Calculated properties

isolated slab with 8 metal-atom layers built from bulk ferroelectric Pca21 ZrO2 in the (101) orientation, polar axis c, at -1.5% biaxial strain, bare, faces named by its polarization as cut by r2SCAN+rVV10 (remark: this method missed its lab check; the film left that phase as it relaxed, and what it became depends on the search) -> change from the bulk in the spacing between cation layers 1 and 2 (counted from the polarization's positive face) -14.7 %, change from the bulk in the spacing between cation layers 2 and 3 (counted from the polarization's positive face) 6.2 %, change from the bulk in the spacing between cation layers 3 and 4 (counted from the polarization's positive face) -0.4 %, change from the bulk in the spacing between cation layers 4 and 5 (counted from the polarization's positive face) -2.1 %, change from the bulk in the spacing between cation layers 5 and 6 (counted from the polarization's positive face) -0.4 %, change from the bulk in the spacing between cation layers 6 and 7 (counted from the polarization's positive face) 6.3 %
freestanding HfO2 membrane with (-101) faces and 8 cation layers, derived from the monoclinic P21/c polymorph, with 1 × (O added as a peroxide) on each face per 35 Å² cell by r2SCAN+rVV10 (remark: not checked against measurements) -> change from the bulk in the spacing between cation layers 1 and 2 (counted from the surface, mean of both faces) -7.2 %, change from the bulk in the spacing between cation layers 2 and 3 (counted from the surface, mean of both faces) 2.8 %, change from the bulk in the spacing between cation layers 3 and 4 (counted from the surface, mean of both faces) 1.0 %, change from the bulk in the spacing between cation layers 4 and 5 (counted from the surface, mean of both faces) -0.1 %
freestanding Hf0.5Zr0.5O2 membrane with (100) faces and 6 cation layers, derived from the centrosymmetric Pbcn polymorph, indexed on a 4.9 × 5.7 × 5.2 Å cell, Hf and Zr in alternate planes, at +3% biaxial strain, bare by r2SCAN+rVV10 (remark: this method missed its lab check) -> change from the bulk in the spacing between cation layers 1 and 2 (counted from the surface, mean of both faces) -0.5 %, change from the bulk in the spacing between cation layers 2 and 3 (counted from the surface, mean of both faces) -0.1 %, change from the bulk in the spacing between cation layers 3 and 4 (counted from the surface, mean of both faces) -0.1 %